formula & space group & functional & result \\
\hline
BaGeSe2 & Pmc21 & r²SCAN+rVV10 & quadrupole coupling size (Ge) 68.2 MHz; highest NQR line (Ge) 11.4 MHz \\
ScMgPdGa & F-43m & r2SCAN & mean Bader charge (Sc) 1.51 e; mean Bader charge (Mg) 1.57 e; mean Bader charge (Pd) -1.78 e; mean Bader charge (Ga) -1.30 e \\